orthorhombic NiPtGe₄ (P2₁2₁2), 2 + 2 superlattice by r²SCAN → mean separation ⟨d⟩ between nickel and its 6 closest neighbors 2.417 Å